Relaxed structures from a DFT study of the reaction O-SnMe(NMe2)2* + H2O → O-SnMe(NMe2)(OH)* + HNMe2 (co-reactant's ligand exchange; following O-H* + SnMe(NMe2)3 → O-SnMe(NMe2)2* + HNMe2; the grafted Sn is bonded to one O and one OH of the surface) on hydroxylated wurtzite ZnO(0001), with 5.6 bridging OH per nm²

They can include metastable forms and reference structures, such as a clean host or a free molecule. Learned potentials proposed many of the starting structures, and made any amorphous part.

A slab (C5H26N2O54SnZn48), relaxed in r2SCAN+rVV10 with the first 54 atoms held:
136
Lattice="11.174 0 0 -5.587 9.677 0 0 0 27.5" pbc="T T F"
H 0.863 1.576 6
H 6.45 1.576 6
H 0.863 4.802 6
H 6.45 4.801 6
H 0.863 8.027 6
H 6.45 8.027 6
O 0.86 1.577 6.964
O 6.447 1.577 6.964
O 3.672 3.197 6.997
O 9.259 3.197 6.997
O 0.86 4.803 6.964
O 6.447 4.803 6.964
O -1.915 6.423 6.997
O 3.672 6.423 6.997
O 0.86 8.028 6.964
O 6.447 8.029 6.964
O -1.915 9.648 6.997
O 3.672 9.649 6.997
Zn 4.475 1.585 7.592
Zn 10.062 1.585 7.592
Zn 1.898 3.19 7.625
Zn 7.486 3.19 7.625
Zn -1.112 4.81 7.592
Zn 4.475 4.81 7.592
Zn -3.689 6.416 7.625
Zn 1.899 6.416 7.625
Zn -1.112 8.036 7.592
Zn 4.475 8.036 7.592
Zn -3.689 9.642 7.625
Zn 1.898 9.642 7.625
O 4.606 1.587 9.586
O 10.193 1.587 9.586
O 1.751 3.179 9.559
O 7.339 3.179 9.559
O -0.981 4.812 9.586
O 4.606 4.812 9.586
O 1.752 6.405 9.559
O 7.339 6.405 9.559
O -0.981 8.038 9.586
O 4.606 8.038 9.586
O -3.836 9.63 9.559
O 1.751 9.63 9.559
Zn 3.638 3.2 10.166
Zn 9.225 3.2 10.166
Zn -1.949 6.425 10.166
Zn 3.638 6.425 10.166
Zn -1.949 9.651 10.166
Zn 3.638 9.651 10.166
Zn 0.864 1.565 10.272
Zn 6.451 1.565 10.272
Zn 0.864 4.791 10.272
Zn 6.451 4.79 10.272
Zn 0.864 8.016 10.272
Zn 6.451 8.016 10.272
O 3.597 3.187 12.109
O 9.181 3.232 12.148
O -1.992 6.45 12.141
O 3.586 6.419 12.127
O -1.993 9.615 12.127
O 3.573 9.661 12.136
O 0.875 1.54 12.219
O 6.491 1.583 12.224
O 0.858 4.777 12.249
O 6.477 4.786 12.219
O 0.903 8.03 12.241
O 6.447 8.028 12.22
Zn 4.568 1.561 12.648
Zn 10.136 1.599 12.678
Zn 4.566 4.802 12.662
Zn 4.542 8.046 12.689
Zn -1.057 4.847 12.752
Zn -1.005 8.039 12.758
Zn 1.798 3.142 12.882
Zn 1.781 6.397 12.917
Zn 7.354 6.415 12.917
Zn 7.37 3.188 12.98
Zn -3.793 9.616 12.95
Zn 1.773 9.658 12.978
O 4.531 1.561 14.548
O 10.116 1.641 14.608
O 4.525 4.793 14.581
O 4.469 8.054 14.622
O -1.071 4.945 14.723
O -0.918 8.048 14.696
O 1.831 3.078 14.881
O 1.787 6.301 14.94
O 7.31 6.425 14.886
O -3.786 9.593 14.939
O 7.365 0.014 15.007
O 7.392 3.205 14.985
Zn 9.296 0.027 15.316
Zn 3.737 3.161 15.284
Zn -1.875 3.252 15.342
Zn 0.753 4.641 15.343
Zn 3.726 6.395 15.284
Zn -1.983 6.557 15.388
Zn -1.881 9.65 15.388
Zn 0.689 1.523 15.546
Zn 0.842 7.999 15.534
Zn 6.184 1.6 15.615
Zn 6.258 4.816 15.559
Zn 6.24 8.025 15.556
O 10.875 0.003 16.684
O -0.24 3.243 16.662
O 5.245 3.258 16.671
O 5.294 6.424 16.688
O 4.897 0.39 16.898
O -1.813 7.268 17.239
H 1.818 5.669 17.506
H 3.173 7.639 17.462
H 10.749 0.049 17.636
H 5.094 3.02 17.59
H -0.305 3.301 17.619
H 5.162 6.354 17.637
N 1.062 7.644 17.592
H 0.047 5.809 17.719
H 2.439 9.24 17.656
H -2.516 6.96 17.817
C 1.011 6.238 17.994
C 2.368 8.196 17.964
H 6.859 1.694 18.103
Sn -0.536 8.85 18.402
H 2.551 8.15 19.046
C 7.082 1.452 19.147
H 1.152 6.117 19.078
H 8.158 1.189 19.208
H -2.973 8.535 19.49
N 6.218 0.41 19.626
H 6.961 2.382 19.729
C -1.986 8.37 19.922
H -1.902 7.327 20.227
H -1.851 9.022 20.782
C 6.574 0.009 20.962
H 2.037 9.342 21.042
H 0.352 8.868 21.313
H 6.467 0.838 21.681

A slab (C5H26N2O54SnZn48), relaxed in r2SCAN+rVV10 with the first 54 atoms held:
136
Lattice="11.174 0 0 -5.587 9.677 0 0 0 27.5" pbc="T T F"
H 0.863 1.576 6
H 6.45 1.576 6
H 0.863 4.802 6
H 6.45 4.802 6
H 0.863 8.027 6
H 6.45 8.027 6
O 0.86 1.577 6.964
O 6.447 1.577 6.964
O 3.672 3.197 6.997
O 9.259 3.197 6.997
O 0.86 4.803 6.964
O 6.447 4.803 6.964
O -1.915 6.423 6.997
O 3.672 6.423 6.997
O 0.86 8.028 6.964
O 6.447 8.029 6.964
O -1.915 9.648 6.997
O 3.672 9.648 6.997
Zn 4.475 1.585 7.592
Zn 10.062 1.585 7.592
Zn 1.898 3.19 7.626
Zn 7.486 3.19 7.626
Zn -1.112 4.81 7.592
Zn 4.475 4.81 7.592
Zn -3.688 6.416 7.626
Zn 1.898 6.416 7.626
Zn -1.112 8.036 7.592
Zn 4.475 8.036 7.592
Zn -3.688 9.642 7.626
Zn 1.898 9.642 7.626
O 4.606 1.587 9.586
O 10.193 1.587 9.586
O 1.752 3.179 9.559
O 7.339 3.179 9.559
O -0.981 4.812 9.586
O 4.606 4.812 9.586
O 1.752 6.405 9.559
O 7.339 6.405 9.559
O -0.981 8.038 9.586
O 4.606 8.038 9.586
O -3.836 9.63 9.559
O 1.752 9.63 9.559
Zn 3.638 3.2 10.166
Zn 9.225 3.2 10.166
Zn -1.949 6.425 10.166
Zn 3.638 6.425 10.166
Zn -1.949 9.651 10.166
Zn 3.638 9.651 10.166
Zn 0.864 1.565 10.272
Zn 6.451 1.565 10.272
Zn 0.864 4.791 10.272
Zn 6.451 4.79 10.272
Zn 0.864 8.016 10.272
Zn 6.451 8.016 10.272
O 3.594 3.153 12.147
O 9.183 3.197 12.108
O -1.992 6.446 12.126
O 3.574 6.4 12.135
O -1.992 9.611 12.14
O 3.587 9.642 12.126
O 0.892 1.589 12.218
O 6.445 1.6 12.248
O 0.903 4.792 12.223
O 6.463 4.835 12.218
O 0.904 8.022 12.24
O 6.448 8.025 12.22
Zn -1.019 4.823 12.649
Zn 10.155 1.584 12.661
Zn 4.549 4.785 12.678
Zn 4.543 8.016 12.689
Zn 4.529 1.538 12.753
Zn -1.004 8.023 12.758
Zn 7.384 3.234 12.884
Zn 7.382 6.438 12.95
Zn -3.819 9.638 12.919
Zn 1.782 9.657 12.916
Zn 1.784 3.188 12.981
Zn 1.774 6.394 12.975
O -1.057 4.819 14.548
O 10.113 1.588 14.579
O 4.529 4.735 14.608
O 4.471 8.001 14.623
O 4.514 1.433 14.722
O -0.916 8.01 14.696
O 7.376 0.08 14.936
O 7.416 3.302 14.884
O 7.389 6.465 14.937
O -3.862 9.632 14.887
O 1.804 3.176 14.986
O 1.779 6.364 15.003
Zn 6.338 1.737 15.345
Zn 3.711 3.125 15.347
Zn -1.851 3.219 15.287
Zn 3.709 6.35 15.314
Zn 3.728 9.662 15.282
Zn -1.878 6.407 15.389
Zn -1.981 9.498 15.393
Zn 6.277 4.859 15.544
Zn 0.846 8.058 15.531
Zn 0.671 1.564 15.559
Zn 0.598 4.781 15.615
Zn 6.243 8.032 15.556
O -0.345 3.117 16.673
O 5.339 3.125 16.665
O 5.286 6.367 16.683
O 5.297 9.631 16.686
O -0.682 5.989 16.897
O -1.805 8.777 17.242
H 7.402 0.722 17.497
H 3.184 8.434 17.453
H 10.751 0.023 17.635
H 5.272 3.058 17.621
H -0.497 3.352 17.592
H 5.145 6.304 17.632
N 1.073 8.418 17.585
H 5.633 0.569 17.717
H 2.459 6.829 17.652
H -2.501 9.088 17.828
C 6.601 0.147 17.988
C 2.383 7.874 17.957
H 1.267 4.657 18.092
Sn -0.514 7.205 18.401
H 2.567 7.923 19.038
H 6.746 0.269 19.072
C 1.518 4.918 19.124
H 2.594 5.186 19.151
H -2.928 7.58 19.533
N 0.662 5.963 19.612
H 1.419 3.998 19.725
C -1.928 7.703 19.949
H -1.803 8.735 20.274
H -1.799 7.028 20.792
C 1.049 6.375 20.937
H 2.1 6.721 20.989
H 0.421 7.194 21.297
H 0.961 5.55 21.663

A slab (C5H26N2O54SnZn48), relaxed in r2SCAN+rVV10 with the first 54 atoms held:
136
Lattice="11.174 0 0 -5.587 9.677 0 0 0 30" pbc="T T F"
H 0.863 1.576 6
H 6.45 1.576 6
H 0.863 4.802 6
H 6.45 4.801 6
H 0.863 8.027 6
H 6.45 8.027 6
O 0.86 1.577 6.964
O 6.447 1.577 6.964
O 3.672 3.197 6.997
O 9.259 3.197 6.997
O 0.86 4.803 6.964
O 6.447 4.803 6.964
O -1.915 6.423 6.997
O 3.672 6.423 6.997
O 0.86 8.028 6.964
O 6.447 8.029 6.964
O -1.915 9.648 6.997
O 3.672 9.649 6.997
Zn 4.475 1.585 7.592
Zn 10.062 1.585 7.592
Zn 1.898 3.19 7.625
Zn 7.486 3.19 7.625
Zn -1.112 4.81 7.592
Zn 4.475 4.81 7.592
Zn -3.689 6.416 7.625
Zn 1.899 6.416 7.625
Zn -1.112 8.036 7.592
Zn 4.475 8.036 7.592
Zn -3.689 9.642 7.625
Zn 1.898 9.642 7.625
O 4.606 1.587 9.586
O 10.193 1.587 9.586
O 1.751 3.179 9.559
O 7.339 3.179 9.559
O -0.981 4.812 9.586
O 4.606 4.812 9.586
O 1.752 6.405 9.559
O 7.339 6.405 9.559
O -0.981 8.038 9.586
O 4.606 8.038 9.586
O -3.836 9.63 9.559
O 1.751 9.63 9.559
Zn 3.638 3.2 10.166
Zn 9.225 3.2 10.166
Zn -1.949 6.425 10.166
Zn 3.638 6.425 10.166
Zn -1.949 9.651 10.166
Zn 3.638 9.651 10.166
Zn 0.864 1.565 10.272
Zn 6.451 1.565 10.272
Zn 0.864 4.791 10.272
Zn 6.451 4.79 10.272
Zn 0.864 8.016 10.272
Zn 6.451 8.016 10.272
O 3.596 3.189 12.108
O 9.181 3.231 12.147
O 3.586 6.42 12.127
O -1.993 6.45 12.14
O -1.99 9.616 12.125
O 3.574 9.662 12.136
O 0.875 1.541 12.219
O 6.492 1.584 12.223
O 0.858 4.777 12.248
O 6.478 4.786 12.219
O 0.904 8.03 12.24
O 6.446 8.027 12.219
Zn 4.569 1.564 12.647
Zn 10.136 1.6 12.681
Zn 4.567 4.802 12.663
Zn 4.541 8.046 12.691
Zn -1.057 4.847 12.751
Zn -1.004 8.038 12.757
Zn 1.797 3.142 12.885
Zn 1.781 6.396 12.92
Zn 7.354 6.414 12.919
Zn -3.792 9.615 12.945
Zn 7.371 3.188 12.982
Zn 1.773 9.658 12.977
O 4.534 1.567 14.546
O 10.117 1.644 14.612
O 4.524 4.796 14.582
O 4.469 8.057 14.624
O -1.071 4.947 14.719
O -0.918 8.047 14.695
O 1.83 3.078 14.885
O 1.787 6.301 14.942
O 7.309 6.425 14.888
O -3.781 9.591 14.93
O 7.366 0.015 15.006
O 7.393 3.205 14.986
Zn 9.296 0.03 15.316
Zn 3.737 3.163 15.287
Zn -1.874 3.256 15.348
Zn 0.751 4.643 15.35
Zn 3.726 6.398 15.289
Zn -1.983 6.557 15.387
Zn -1.877 9.654 15.381
Zn 0.695 1.519 15.542
Zn 0.84 8 15.538
Zn 6.187 1.6 15.616
Zn 6.257 4.816 15.561
Zn 6.242 8.027 15.555
O 10.89 0.007 16.681
O -0.246 3.258 16.666
O 5.246 3.261 16.672
O 5.292 6.427 16.69
O 4.9 0.388 16.892
O -1.806 7.255 17.242
H 1.824 5.678 17.509
H 3.167 7.659 17.47
H 10.778 0.057 17.635
H 5.095 3.031 17.593
H -0.316 3.33 17.621
H 5.157 6.359 17.639
N 1.056 7.649 17.595
H 0.053 5.808 17.73
H 2.421 9.255 17.657
H -2.519 6.96 17.815
C 1.016 6.242 17.999
C 2.357 8.212 17.968
H 6.839 1.707 18.147
Sn -0.554 8.848 18.4
H 2.538 8.171 19.05
H 1.163 6.125 19.083
H 8.136 1.168 19.238
C 7.061 1.441 19.185
H -3.023 8.568 19.427
N 6.187 0.399 19.644
H 6.95 2.359 19.787
C -2.049 8.417 19.893
H -1.978 7.387 20.241
H -1.933 9.102 20.729
C 0.938 9.659 20.98
H 1.98 9.296 21.068
H 0.285 8.849 21.318
H 6.425 0.807 21.704

A slab (C5H28N2O55SnZn48), relaxed in r2SCAN+rVV10 with the first 54 atoms held:
139
Lattice="11.174 0 0 -5.587 9.677 0 0 0 30" pbc="T T F"
H 0.863 1.576 6
H 6.45 1.576 6
H 0.863 4.802 6
H 6.45 4.801 6
H 0.863 8.027 6
H 6.45 8.027 6
O 0.86 1.577 6.964
O 6.447 1.577 6.964
O 3.672 3.197 6.997
O 9.259 3.197 6.997
O 0.86 4.803 6.964
O 6.447 4.803 6.964
O -1.915 6.423 6.997
O 3.672 6.423 6.997
O 0.86 8.028 6.964
O 6.447 8.029 6.964
O -1.915 9.648 6.997
O 3.672 9.649 6.997
Zn 4.475 1.585 7.592
Zn 10.062 1.585 7.592
Zn 1.898 3.19 7.625
Zn 7.486 3.19 7.625
Zn -1.112 4.81 7.592
Zn 4.475 4.81 7.592
Zn -3.689 6.416 7.625
Zn 1.899 6.416 7.625
Zn -1.112 8.036 7.592
Zn 4.475 8.036 7.592
Zn -3.689 9.642 7.625
Zn 1.898 9.642 7.625
O 4.606 1.587 9.586
O 10.193 1.587 9.586
O 1.751 3.179 9.559
O 7.339 3.179 9.559
O -0.981 4.812 9.586
O 4.606 4.812 9.586
O 1.752 6.405 9.559
O 7.339 6.405 9.559
O -0.981 8.038 9.586
O 4.606 8.038 9.586
O -3.836 9.63 9.559
O 1.751 9.63 9.559
Zn 3.638 3.2 10.166
Zn 9.225 3.2 10.166
Zn -1.949 6.425 10.166
Zn 3.638 6.425 10.166
Zn -1.949 9.651 10.166
Zn 3.638 9.651 10.166
Zn 0.864 1.565 10.272
Zn 6.451 1.565 10.272
Zn 0.864 4.791 10.272
Zn 6.451 4.79 10.272
Zn 0.864 8.016 10.272
Zn 6.451 8.016 10.272
O 3.621 3.147 12.127
O 9.222 3.184 12.138
O 3.562 6.391 12.128
O -2.002 6.46 12.131
O -1.986 9.612 12.125
O 9.187 0.006 12.153
O 0.866 1.584 12.23
O 6.469 1.596 12.248
O 0.891 4.808 12.229
O 6.471 4.801 12.211
O 0.899 8.035 12.244
O 6.416 8.002 12.195
Zn 4.554 1.529 12.741
Zn -1.037 4.839 12.669
Zn 4.559 4.79 12.673
Zn 4.518 8.021 12.681
Zn 10.156 1.588 12.814
Zn -1.007 8.034 12.779
Zn -3.82 9.602 12.848
Zn 1.81 3.19 12.883
Zn 7.413 3.223 12.908
Zn 7.35 6.425 12.921
Zn 1.79 9.655 12.947
Zn 1.772 6.418 12.972
O 4.523 4.726 14.592
O -1.045 4.926 14.581
O 4.41 7.972 14.595
O 4.537 1.418 14.69
O -0.949 8.047 14.72
O 10.201 1.61 14.8
O -3.906 9.534 14.787
O 1.866 3.19 14.888
O 7.49 3.291 14.9
O 7.287 6.446 14.887
O 7.378 0.058 14.969
O 1.747 6.379 15.016
Zn 3.772 3.099 15.331
Zn 3.689 6.325 15.33
Zn -1.988 6.478 15.329
Zn 0.909 1.549 15.402
Zn 6.371 1.726 15.363
Zn -1.78 3.306 15.405
Zn 0.718 4.738 15.437
Zn -2.02 9.535 15.43
Zn 3.724 9.629 15.383
Zn 6.184 8.006 15.536
Zn 6.273 4.827 15.55
Zn 0.788 8.072 15.609
O 5.397 3.091 16.633
O 5.21 6.272 16.711
O -0.431 3.856 16.862
O 5.002 9.216 16.908
O -1.474 6.547 17.19
O -2.33 9.347 17.302
O 1.246 1.293 17.403
H -0.014 3.184 17.415
H 0.505 0.631 17.494
H 2.075 0.697 17.483
H -1.208 5.672 17.509
H 4.685 8.545 17.52
H 5.313 2.94 17.581
H 2.52 9.535 17.634
H 6.541 0.7 17.708
H 5.125 6.113 17.655
N 0.811 8.268 17.658
H 2.569 7.074 17.814
H 1.04 6.187 17.965
C 1.507 9.5 18.056
C 1.546 7.121 18.218
Sn -1.235 8.289 18.53
H 3.953 1.673 18.589
H 1.594 9.585 19.143
H 1.629 7.188 19.312
H 5.491 2.1 19.417
C 4.511 1.576 19.523
H -2.645 6.331 19.702
N 4.659 0.193 19.863
C -1.755 6.853 20.051
H -0.955 6.12 20.171
H 3.962 2.13 20.301
H -1.954 7.344 21
C 5.365 0.015 21.103
H 6.37 0.48 21.098
H -0.085 8.632 21.331
H 4.824 0.466 21.951

A slab (C5H28N2O55SnZn48), relaxed in r2SCAN+rVV10 with the first 54 atoms held:
139
Lattice="11.174 0 0 -5.587 9.677 0 0 0 30" pbc="T T F"
H 0.863 1.576 6
H 6.45 1.576 6
H 0.863 4.802 6
H 6.45 4.801 6
H 0.863 8.027 6
H 6.45 8.027 6
O 0.86 1.577 6.964
O 6.447 1.577 6.964
O 3.672 3.197 6.997
O 9.259 3.197 6.997
O 0.86 4.803 6.964
O 6.447 4.803 6.964
O -1.915 6.423 6.997
O 3.672 6.423 6.997
O 0.86 8.028 6.964
O 6.447 8.029 6.964
O -1.915 9.648 6.997
O 3.672 9.649 6.997
Zn 4.475 1.585 7.592
Zn 10.062 1.585 7.592
Zn 1.898 3.19 7.625
Zn 7.486 3.19 7.625
Zn -1.112 4.81 7.592
Zn 4.475 4.81 7.592
Zn -3.689 6.416 7.625
Zn 1.899 6.416 7.625
Zn -1.112 8.036 7.592
Zn 4.475 8.036 7.592
Zn -3.689 9.642 7.625
Zn 1.898 9.642 7.625
O 4.606 1.587 9.586
O 10.193 1.587 9.586
O 1.751 3.179 9.559
O 7.339 3.179 9.559
O -0.981 4.812 9.586
O 4.606 4.812 9.586
O 1.752 6.405 9.559
O 7.339 6.405 9.559
O -0.981 8.038 9.586
O 4.606 8.038 9.586
O -3.836 9.63 9.559
O 1.751 9.63 9.559
Zn 3.638 3.2 10.166
Zn 9.225 3.2 10.166
Zn -1.949 6.425 10.166
Zn 3.638 6.425 10.166
Zn -1.949 9.651 10.166
Zn 3.638 9.651 10.166
Zn 0.864 1.565 10.272
Zn 6.451 1.565 10.272
Zn 0.864 4.791 10.272
Zn 6.451 4.79 10.272
Zn 0.864 8.016 10.272
Zn 6.451 8.016 10.272
O 3.589 3.131 12.136
O 9.179 3.18 12.138
O -1.97 6.426 12.126
O 3.614 6.38 12.126
O -1.999 9.579 12.127
O 0.867 1.62 12.243
O 6.429 1.586 12.239
O 0.868 4.822 12.24
O 6.461 4.83 12.213
O 6.45 8.035 12.201
O 0.94 8.058 12.216
O 3.623 9.663 12.152
Zn 4.519 1.51 12.749
Zn -1.054 4.804 12.735
Zn 4.554 4.751 12.69
Zn -0.971 8.008 12.729
Zn 4.553 8.012 12.701
Zn 10.144 1.598 12.793
Zn 7.396 0.006 12.932
Zn 1.795 3.228 12.945
Zn 7.358 3.214 12.884
Zn 1.809 6.432 12.905
Zn 7.389 6.448 12.901
Zn -3.825 9.646 12.878
O 4.52 4.604 14.615
O 4.529 7.931 14.624
O -0.781 7.951 14.644
O 4.429 1.316 14.69
O -1.112 4.784 14.662
O 10.137 1.614 14.761
O -3.896 9.665 14.846
O 7.439 0.117 14.944
O 7.277 3.266 14.87
O 1.877 6.429 14.913
O 7.371 6.48 14.861
O 1.794 3.318 14.98
Zn 3.784 6.273 15.317
Zn 0.835 1.654 15.409
Zn 6.251 1.673 15.414
Zn 3.721 3.024 15.432
Zn 9.162 3.21 15.42
Zn 6.311 4.903 15.41
Zn 0.677 4.96 15.411
Zn -2.006 9.36 15.354
Zn 3.807 9.587 15.363
Zn -1.888 6.48 15.481
Zn 0.962 8.098 15.493
Zn 6.332 8.038 15.583
O 5.264 6.104 16.735
O 5.164 2.692 16.84
O -2.338 8.037 16.809
O 5.136 9.151 16.912
O -0.43 5.903 16.99
O -1.638 3.434 17.322
O 0.446 1.86 17.393
H -0.885 5.111 17.357
H 8.199 0.026 17.513
H 0.095 0.934 17.498
H 4.89 2.079 17.541
H -0.363 2.458 17.475
H 4.849 8.472 17.531
H 5.093 5.641 17.561
H 2.992 7.299 17.646
N 1.088 8.23 17.578
H 2.626 0.542 17.719
H 6.546 0.664 17.741
H 8.808 3.219 17.911
H 1.61 6.2 17.861
C 1.64 9.529 17.991
C 1.995 7.189 18.094
Sn -0.962 7.878 18.206
C 3.009 0.735 18.72
N 4.348 0.189 18.876
H 3.011 1.823 18.876
H 1.811 9.565 19.073
H 2.119 7.276 19.183
H 2.273 0.319 19.432
H -1.922 5.816 19.628
C -1.199 6.584 19.901
H -0.248 6.104 20.129
C 4.819 0.438 20.228
H 4.983 1.512 20.398
H 0.18 9.607 20.423
H -1.554 7.142 20.765
H 4.105 0.1 21

A slab (C5H28N2O55SnZn48), relaxed in r2SCAN+rVV10 with the first 54 atoms held:
139
Lattice="11.174 0 0 -5.587 9.677 0 0 0 30" pbc="T T F"
H 0.863 1.576 6
H 6.45 1.576 6
H 0.863 4.802 6
H 6.45 4.801 6
H 0.863 8.027 6
H 6.45 8.027 6
O 0.86 1.577 6.964
O 6.447 1.577 6.964
O 3.672 3.197 6.997
O 9.259 3.197 6.997
O 0.86 4.803 6.964
O 6.447 4.803 6.964
O -1.915 6.423 6.997
O 3.672 6.423 6.997
O 0.86 8.028 6.964
O 6.447 8.029 6.964
O -1.915 9.648 6.997
O 3.672 9.649 6.997
Zn 4.475 1.585 7.592
Zn 10.062 1.585 7.592
Zn 1.898 3.19 7.625
Zn 7.486 3.19 7.625
Zn -1.112 4.81 7.592
Zn 4.475 4.81 7.592
Zn -3.689 6.416 7.625
Zn 1.899 6.416 7.625
Zn -1.112 8.036 7.592
Zn 4.475 8.036 7.592
Zn -3.689 9.642 7.625
Zn 1.898 9.642 7.625
O 4.606 1.587 9.586
O 10.193 1.587 9.586
O 1.751 3.179 9.559
O 7.339 3.179 9.559
O -0.981 4.812 9.586
O 4.606 4.812 9.586
O 1.752 6.405 9.559
O 7.339 6.405 9.559
O -0.981 8.038 9.586
O 4.606 8.038 9.586
O -3.836 9.63 9.559
O 1.751 9.63 9.559
Zn 3.638 3.2 10.166
Zn 9.225 3.2 10.166
Zn -1.949 6.425 10.166
Zn 3.638 6.425 10.166
Zn -1.949 9.651 10.166
Zn 3.638 9.651 10.166
Zn 0.864 1.565 10.272
Zn 6.451 1.565 10.272
Zn 0.864 4.791 10.272
Zn 6.451 4.79 10.272
Zn 0.864 8.016 10.272
Zn 6.451 8.016 10.272
O 9.189 0.017 12.149
O 3.621 3.146 12.13
O 9.222 3.184 12.138
O 3.566 6.391 12.124
O -2.005 6.463 12.133
O -1.988 9.61 12.136
O 0.865 1.583 12.222
O 0.892 4.804 12.227
O 6.469 4.801 12.209
O 0.905 8.039 12.25
O 6.411 8 12.191
O 6.469 1.589 12.253
Zn 4.556 1.532 12.736
Zn -1.036 4.839 12.657
Zn 4.559 4.792 12.677
Zn 4.514 8.028 12.684
Zn 10.162 1.591 12.827
Zn -0.999 8.028 12.773
Zn -3.84 9.604 12.847
Zn 1.806 3.179 12.889
Zn 7.41 3.223 12.9
Zn 7.341 6.427 12.923
Zn 1.78 6.412 12.963
Zn 1.807 9.656 12.961
O 4.526 4.729 14.596
O -1.041 4.937 14.572
O 4.371 7.991 14.584
O 4.541 1.421 14.7
O -0.934 8.039 14.731
O 10.218 1.639 14.804
O -3.916 9.521 14.784
O 1.86 3.179 14.885
O 7.485 3.292 14.89
O 7.283 6.445 14.886
O 7.393 0.061 14.994
O 1.746 6.364 15.004
Zn 3.762 3.109 15.325
Zn 3.689 6.338 15.333
Zn -2 6.477 15.308
Zn -2.045 9.531 15.31
Zn 6.382 1.724 15.366
Zn -1.791 3.316 15.38
Zn 0.72 4.711 15.402
Zn 3.762 9.652 15.431
Zn 0.906 1.516 15.507
Zn 6.273 4.822 15.564
Zn 6.139 7.985 15.577
Zn 0.829 8.061 15.579
O 5.408 3.08 16.626
O 5.194 6.234 16.685
O -0.475 3.885 16.873
O 5.014 9.121 16.885
O -1.527 6.465 17.202
O -2.336 9.082 17.237
H 11.078 0.124 17.386
O 1.435 1.351 17.385
H -0.124 3.154 17.397
H -1.191 5.583 17.447
H 2.591 0.096 17.532
H 5.36 3.028 17.585
H 5.158 6.547 17.592
H 6.607 0.59 17.738
N 0.832 8.158 17.659
H 2.568 9.378 17.729
H 1.76 2.145 17.817
H 2.601 6.982 17.752
H 1.082 6.064 17.876
C 1.537 9.376 18.103
C 1.583 6.991 18.164
H 4.013 1.507 18.351
Sn -1.166 8.08 18.551
H 1.58 9.445 19.195
H 1.678 7.013 19.258
C 4.427 1.444 19.358
H 5.409 1.964 19.364
N 4.536 0.078 19.783
H -2.449 6.067 19.751
H 3.772 2.025 20.029
C -1.607 6.657 20.109
H -0.758 5.988 20.258
H -1.862 7.147 21.044
H 6.138 0.482 21.119
C -0.435 9.662 21.084
H -0.283 8.622 21.379
H 4.533 0.461 21.861
